Computed values

1. fluorinated wz-ZnO(10-10), 11.9 F nm⁻², ligand transfer F* + HI → I* + HF, which hands I to a top Zn atom (originally bonded to 4 F and 1 O), A = 1.34 nm² per surface cell: r²SCAN+rVV10 (remark: the surface is metastable, as it has a lower form) bond distance of the new I–Zn bond in the final state 2.61 angstrom